Mn-Fe-Sn compound Mn2FeSn3 in Cmmm, #65 by PBEsol → shear modulus (Hill average) 73.14 GPa, Young's modulus (Hill average) 183.8 GPa, Poisson's ratio (Hill average) 0.256, longitudinal speed of sound in a polycrystal 5.211 km/s, transverse speed of sound in a polycrystal 2.983 km/s, elastic Debye temperature 379.5 K
BaSrTiS4 in I4mm by SevenNet-l3i5 (machine-learned potential) → shear modulus (Hill average) 25.84 GPa, Young's modulus (Hill average) 66.96 GPa, elastic constant C11 94.49 GPa, elastic constant C12 29.25 GPa, elastic constant C13 35.66 GPa, elastic constant C33 102.9 GPa
Ni4SnSb (nickel tin antimonide) in P4mm, #99 by SevenNet-l3i5 (machine-learned potential) → shear modulus (Hill average) 28.12 GPa, Young's modulus (Hill average) 78.66 GPa, elastic constant C11 161.7 GPa, elastic constant C12 102.7 GPa, elastic constant C13 110.3 GPa, elastic constant C33 205.5 GPa
YMoN2 (yttrium molybdenum nitride) in R-3m, #166 by PET-OMAD-S (machine-learned potential) → shear modulus (Hill average) 130.2 GPa, Young's modulus (Hill average) 329.4 GPa, elastic constant C11 390.9 GPa, elastic constant C12 146.2 GPa, elastic constant C13 162.7 GPa, elastic constant C33 372.5 GPa
Ni-Ag-Pd-Al compound NiAgPd3Al in P-6m2, #187 by PET-OMat-S (machine-learned potential) → shear modulus (Hill average) 22.31 GPa, Young's modulus (Hill average) 63.73 GPa, elastic constant C11 230.5 GPa, elastic constant C12 140.0 GPa, elastic constant C13 80.05 GPa, elastic constant C33 277.1 GPa
MgCo2AsP in Fmm2, Fmm2 order by PET-OMat-S (machine-learned potential) → shear modulus (Hill average) 43.02 GPa, Young's modulus (Hill average) 115.6 GPa, highest zone-centre vibration of the computed cell 394.9 cm⁻¹, energy relative to the I4mm order 1.123 meV/atom, Poisson's ratio (Hill average) 0.344, longitudinal speed of sound in a polycrystal 5.570 km/s
MgAuZn2Ge (magnesium gold zinc germanide) in I4mm, #107 by PET-OMat-S (machine-learned potential) → shear modulus (Hill average) 17.50 GPa, Young's modulus (Hill average) 48.37 GPa, elastic constant C11 80.46 GPa, elastic constant C12 58.94 GPa, elastic constant C13 43.20 GPa, elastic constant C33 191.2 GPa
MoAs (molybdenum arsenide) in Cmcm, #63, constrained to the NbAs lattice by SevenNet-0 (machine-learned potential) → shear modulus (Hill average) 27.41 GPa, Young's modulus (Hill average) 75.14 GPa, Poisson's ratio (Hill average) 0.371, longitudinal speed of sound in a polycrystal 4.071 km/s, transverse speed of sound in a polycrystal 1.846 km/s, elastic Debye temperature 238.1 K
HfZr3Co4 in Pmmm by MACE-MPA-0 (machine-learned potential) → shear modulus (Hill average) 36.63 GPa, Young's modulus (Hill average) 100.5 GPa, Poisson's ratio (Hill average) 0.372, longitudinal speed of sound in a polycrystal 4.507 km/s, transverse speed of sound in a polycrystal 2.033 km/s, elastic Debye temperature 270.3 K
RbNaCu2H4 (rubidium sodium copper hydride) in F-43m, #216 by PET-OMat-S (machine-learned potential) → shear modulus (Hill average) 10.80 GPa, Young's modulus (Hill average) 29.53 GPa, elastic constant C11 45.03 GPa, elastic constant C12 33.07 GPa, elastic constant C44 16.04 GPa, Poisson's ratio (Hill average) 0.367
Cs3FeO4 (cesium iron oxide) in I4/mmm, #139 by MACE-MPA-0 (machine-learned potential) → shear modulus (Hill average) 8.88 GPa, Young's modulus (Hill average) 23.90 GPa, elastic constant C11 43.12 GPa, elastic constant C12 20.66 GPa, elastic constant C13 18.19 GPa, elastic constant C33 33.87 GPa
ZnCd5S2Te4 in P3m1, #156 by PET-MAD-S 1.6 (machine-learned potential) → shear modulus (Hill average) 14.73 GPa, Young's modulus (Hill average) 39.77 GPa, elastic constant C11 67.53 GPa, elastic constant C12 31.65 GPa, elastic constant C13 30.42 GPa, elastic constant C33 78.57 GPa
Mg-Ag-Al compound Mg5Ag6Al in Immm, #71, constrained to the Mg5Ag6In lattice by PET-MAD-S 1.6 (machine-learned potential) → shear modulus (Hill average) 28.16 GPa, Young's modulus (Hill average) 73.07 GPa, Poisson's ratio (Hill average) 0.298, longitudinal speed of sound in a polycrystal 4.023 km/s, transverse speed of sound in a polycrystal 2.160 km/s, elastic Debye temperature 272.8 K
Ti-V-Rh-Ni compound Ti5VRhNi in Pmm2, #25 by PET-OMat-S (machine-learned potential) → shear modulus (Hill average) 45.12 GPa, Young's modulus (Hill average) 122.8 GPa, Poisson's ratio (Hill average) 0.361, longitudinal speed of sound in a polycrystal 5.751 km/s, transverse speed of sound in a polycrystal 2.685 km/s, elastic Debye temperature 365.1 K
Ni-Au-Pb compound Ni9AuPb2 in P4/mmm, #123 by SevenNet-l3i5 (machine-learned potential) → shear modulus (Hill average) 55.90 GPa, Young's modulus (Hill average) 149.6 GPa, elastic constant C11 207.1 GPa, elastic constant C12 123.6 GPa, elastic constant C13 128.7 GPa, elastic constant C33 205.6 GPa
AgAuSnO2 in C2/c, on the lattice of AgAuPbO2 by r2SCAN → shear modulus (Hill average) 17.12 GPa, Young's modulus (Hill average) 45.49 GPa, Poisson's ratio (Hill average) 0.329, longitudinal speed of sound in a polycrystal 2.818 km/s, transverse speed of sound in a polycrystal 1.424 km/s
RbTlSc2Se4 (rubidium thallium scandium selenide) in P-6m2, #187 by SevenNet-0 (machine-learned potential) → shear modulus (Hill average) 18.10 GPa, Young's modulus (Hill average) 47.08 GPa, elastic constant C11 62.97 GPa, elastic constant C12 25.95 GPa, elastic constant C13 26.39 GPa, elastic constant C33 70.46 GPa
Al3CuP2Te2 in P-4m2, #115 by PBEsol → shear modulus (Hill average) 32.69 GPa, Young's modulus (Hill average) 85.15 GPa, elastic constant C11 124.8 GPa, elastic constant C12 36.11 GPa, elastic constant C13 56.64 GPa
Ta4Co7Ag in R-3m by EAM (force field) → shear modulus (Hill average) 58.74 GPa, Young's modulus (Hill average) 159.2 GPa, elastic constant C11 269.7 GPa, elastic constant C12 149.8 GPa, elastic constant C13 133.6 GPa, elastic constant C33 274.3 GPa
SnSe2 in R-3m by r2SCAN+D3(BJ) → shear modulus (Hill average) 18.43 GPa, Young's modulus (Hill average) 46.11 GPa, elastic constant C11 111.0 GPa, elastic constant C12 27.25 GPa, elastic constant C13 10.85 GPa
Fe-Co-Ni compound FeCoNi4 in P2_1/m, #11 by PET-OMat-S (machine-learned potential) → shear modulus (Hill average) 93.99 GPa, Young's modulus (Hill average) 239.7 GPa, Poisson's ratio (Hill average) 0.275, longitudinal speed of sound in a polycrystal 5.847 km/s, transverse speed of sound in a polycrystal 3.256 km/s, elastic Debye temperature 486.7 K
In2GaPBi2 in I-4m2, #119 by MACE-MPA-0 (machine-learned potential) → shear modulus (Hill average) 14.75 GPa, Young's modulus (Hill average) 39.81 GPa, elastic constant C11 63.70 GPa, elastic constant C12 28.23 GPa, elastic constant C13 38.87 GPa, elastic constant C33 57.71 GPa
ZrW2NbC4 in C2/m by MACE-MPA-0 (machine-learned potential) → shear modulus (Hill average) 142.5 GPa, Young's modulus (Hill average) 365.2 GPa, Poisson's ratio (Hill average) 0.281, longitudinal speed of sound in a polycrystal 6.527 km/s, transverse speed of sound in a polycrystal 3.602 km/s, elastic Debye temperature 532.0 K
TlPbBr3 (thallium lead bromide) in Pnma, #62 by SevenNet-0 (machine-learned potential) → shear modulus (Hill average) 4.41 GPa, Young's modulus (Hill average) 12.00 GPa, Poisson's ratio (Hill average) 0.359, longitudinal speed of sound in a polycrystal 1.825 km/s, transverse speed of sound in a polycrystal 0.855 km/s, elastic Debye temperature 86.92 K
Sr3PbCu2O6 (strontium lead copper oxide) in P-1, #2, P-1-ordered, unlike-pair fraction 44% by r2SCAN → shear modulus (Hill average) 51.15 GPa, Young's modulus (Hill average) 132.4 GPa, highest zone-centre vibration of the computed cell 514.6 cm⁻¹, energy relative to the C2 order 9.920 meV/atom, Poisson's ratio (Hill average) 0.294, longitudinal speed of sound in a polycrystal 5.173 km/s
Ni2Ge (nickel germanide) in P-62m, #189 by MACE-MPA-0 (machine-learned potential) (remark: doubtful: it relaxed to a cell whose proportions differ from the given one's by over 8%) → shear modulus (Hill average) 63.09 GPa, Young's modulus (Hill average) 168.9 GPa, elastic constant C11 274.4 GPa, elastic constant C12 147.0 GPa, elastic constant C13 144.1 GPa, elastic constant C33 188.8 GPa
Lu3GaO (lutetium gallium oxide) in Pm-3m, #221 by MACE-MPA-0 (machine-learned potential) → shear modulus (Hill average) 38.31 GPa, Young's modulus (Hill average) 100.5 GPa, elastic constant C11 144.8 GPa, elastic constant C12 61.30 GPa, elastic constant C44 36.17 GPa, Poisson's ratio (Hill average) 0.312
Mn-Co-Ir compound Mn13CoIr2 in P4/mmm, #123 by MACE-MPA-0 (machine-learned potential) → shear modulus (Hill average) 95.34 GPa, Young's modulus (Hill average) 231.1 GPa, elastic constant C11 297.1 GPa, elastic constant C12 16.56 GPa, elastic constant C13 94.54 GPa, elastic constant C33 199.9 GPa
Fe2CoAlC in P4/mmm by r2SCAN (remark: doubtful) → shear modulus (Hill average) 79.66 GPa, Young's modulus (Hill average) 209.5 GPa, elastic constant C11 364.5 GPa, elastic constant C12 84.14 GPa, elastic constant C13 104.7 GPa, elastic constant C33 385.8 GPa
Fr-K-Na-Bi compound FrKNaBi in P-3m1, #164 by r2SCAN → shear modulus (Hill average) 6.95 GPa, Young's modulus (Hill average) 17.09 GPa, elastic constant C11 24.86 GPa, elastic constant C12 7.55 GPa, elastic constant C13 6.65 GPa
ZrMnRhGe (zirconium manganese rhodium germanide) in F-43m, #216 by PET-OMat-S+D3(BJ) (machine-learned potential) → shear modulus (Hill average) 87.28 GPa, Young's modulus (Hill average) 227.8 GPa, elastic constant C11 342.6 GPa, elastic constant C12 120.4 GPa, elastic constant C44 74.21 GPa, Poisson's ratio (Hill average) 0.305
Mg3HgS3Te in R3m, #160, constrained to the HgCd3S3Te lattice by PET-OMat-S (machine-learned potential) → shear modulus (Hill average) 16.69 GPa, Young's modulus (Hill average) 42.43 GPa, elastic constant C11 54.69 GPa, elastic constant C12 18.54 GPa, elastic constant C13 17.20 GPa, elastic constant C33 63.34 GPa